formula  method  phonon-assisted α(ħω = E_g + 0.2 eV, T = 10 K) [per cm]  phonon-assisted optical absorption coefficient just above the band gap [per cm]
ε-MoO3  perturbation theory for phonon-assisted absorption (PBEsol, moved to HSE06's band edges)  325.9  555.8